Calculated properties

GGA-PBEsol run on α-cristobalite SiO2(101) slab bearing 4.9 single silanols (≡Si-OH) per square nanometer of surface, band of the rock of CH3 bonded to Si (mixed with the antisymmetric Si-C stretch of CH3 bonded to Si; the 2nd highest in wavenumber of 3 such; 2 modes per cell) at the reacting site before the step O-SiMe3* + MoO2Cl2 → O-MoO2Cl* + SiMe3Cl (earlier: SiMe3(NMe2) binds at O-H and loses NMe2 as HNMe2), A_cell = 1.6 nm² (remark: not checked against measurements) finished: IIR per cell (E ⊥ surface) = 0.2 km/mol
HSE run on hafnium silicate (I41/amd, #141), Al_Si-F_O complex, charge -1, spin 1/2, about Cs symmetry, nucleus: F with 1 Al at 1.74 Å and 2 Hf at 2.23 to 2.35 Å, part of the defect, 2.23 Å from the atom with the most spin (remark: this charge is never the stable one; in a test radical the isotropic part was over 25% off the all-electron value) finished: principal value of A(¹⁹F) with the smallest magnitude = 31.4 MHz, ¹⁹F principal hyperfine coupling constant (intermediate in magnitude) = -32.6 MHz, largest-magnitude principal value of the ¹⁹F hyperfine tensor = -35.5 MHz, core contribution to the ¹⁹F Fermi-contact hyperfine coupling = -9.87 MHz
DD-PBE0 on HSE06 geometries run on cassiterite (tin dioxide), Ca_Sn center, charge -1, spin 1/2, about Cs symmetry, nucleus: Sn with 6 O at 1.99 to 2.12 Å, 2.12 Å from the atom with the most spin finished: Voronoi spin population of the atom = -0.006 electrons
CCSD(T)//ωB97X-D3(BJ) run on gaseous Al(NEtMe)2, name: bis(ethylmethylamido)aluminium (remark: not checked against measurements) finished: vertical ionization energy = 7.07 eV, adiabatic ionization energy = 5.73 eV, E(neutral) − E(anion) with both at the neutral equilibrium geometry = 0.78 eV, adiabatic electron affinity = 1.24 eV, vertical electron detachment energy of the anion = 1.57 eV
r²SCAN+rVV10 run on amorphous Nb2O5, reaction Nb-O + CH3OH → Nb-OCH3 + H-O of one molecule with one Nb-O bond, at one 3.39 Å bond picked for a low transition state, with the attacked Nb bonded to 5 O, and the leaving O to 2 Nb at angles of 113° and 134° to the bond (remark: barely checked against measurements; a learned potential made the glass; other bonds change too; probably about 0.2 eV too low, to judge by coupled cluster on molecules; the search is unsure in glasses with a metal; the attacked bond doesn't fully break; counted from a lower form of the glass) finished: reaction barrier measured from the free molecule and the empty glass = -0.52 eV
r²SCAN run on amorphous In-Ga-Zn oxide (In:Ga:Zn = 1:3:2), O atom (bonded to 1 In and 2 Ga; 3.23 Å from the defect) at an O vacancy (charge +2; the missing O was bonded to 2 In and 1 Ga; nearest metals In at 2.2 Å, Ga at 2.8 Å, In at 3.0 Å, Zn at 3.2 Å and Ga at 3.3 Å) (remark: such values missed their lab check; a learned potential made the glass) finished: ¹⁷O NMR quadrupolar coupling parameter C_Q = 5.38 MHz, electric-field-gradient (EFG) asymmetry η = 0.21
RPBE//r²SCAN+rVV10 run on CoSi2(111) (Si/Co/Si trilayer termination) + 3.6 S/nm² (adsorbed on the bare surface), reaction H2S(g) → S(surface) + H2(g), A = 1.10 nm² per surface cell (remark: not checked against measurements; a rebuilt layer, which a real surface needn't reach) finished: average ΔE of reaction over the coverage range from zero to the present coverage = -0.78 eV
DD-PBE0 on HSE06 geometries run on zinc-blende gallium phosphide (F-43m, #216), V_P-H_i complex, charge -1, spin 1/2, about Cs symmetry, nucleus: P with 4 Ga at 2.35 to 2.42 Å, 5.78 Å from the atom with the most spin, mean of 2 alike finished: Voronoi spin population of the atom = 0.028 electrons
r²SCAN run on In-Ga-Zn oxide (amorphous, 2:3:1 metal atomic ratio), In atom (bonded to 6 O; 3.94 Å from the defect) at an O vacancy (charge +2; the missing O was bonded to 2 In, 1 Ga and 1 Zn; nearest metals In at 2.3 Å, In at 2.6 Å, Zn at 2.7 Å, Ga at 2.7 Å and In at 3.4 Å) (remark: such values missed their lab check, which had only other elements; a learned potential made the glass) finished: ¹¹⁵In quadrupolar coupling constant C_Q = 261 MHz, electric-field-gradient (EFG) asymmetry η = 0.49
HSE run on monoclinic hafnium oxide, C_O-Y_Hf complex, charge 0, spin 1/2, on the O site with 3 Hf at a mean 2.08 Å, about C1 symmetry, nucleus: Hf with 6 O at 2.07 to 2.27 Å and 1 C at 2.23 Å, 2.23 Å from the atom with the most spin (remark: the isotropic part lacks core polarization) finished: ¹⁷⁷Hf Fermi contact hyperfine interaction = -20.8 MHz, ¹⁷⁷Hf anisotropic hyperfine parameter b (A∥ = a + 2b) = 1.12 MHz
PBEsol ΔSCF on HSE06 geometries run on amorphous HfO2 on amorphous Al2O3, O atom (bonded to 1 Al at 1.75 Å and 2 Hf at 2.01 to 2.56 Å; 3.1 Å from the defect's centre; 1.3 Å into the amorphous Al2O3 from the interface) at an O vacancy (charge 0; 0.5 Å into the amorphous Al2O3 from the interface) in a stack (remark: atoms' shifts narrowly missed their lab check; one small model of the interface) finished: O 1s core-electron binding energy shift (ΔCEBE), zeroed at the interior average of the amorphous Al2O3 film without the defect = -0.68 eV, initial-state component of the O 1s binding-energy shift, referenced to the average peak position inside the pristine a-Al2O3 = -0.01 eV, final-state contribution to the O 1s core-level shift relative to the mean line inside defect-free amorphous Al2O3 = -0.67 eV
r²SCAN molecular dynamics run on clean Cu(111) surface after addition of 9.1 Cl/nm², recoil ejection of CuCl from the surface, outward-normal kick to the whole CuCl group incl. shared ligands, 9 Cu-Cu, 2 Cu-Cl and 2 Cl-Cu bonds to the surface, Cu 1.60 Å below the highest atom, 0.66 nm² cell, 0 K (remark: not checked against measurements) finished: outward E_kin of CuCl after escape (estimate for 5.297 eV recoil) = 0.19 eV, outward E_kin of CuCl after escape (estimate for 5.576 eV recoil) = 0.72 eV, outward E_kin of CuCl after escape (estimate for 6.179 eV recoil) = 1.50 eV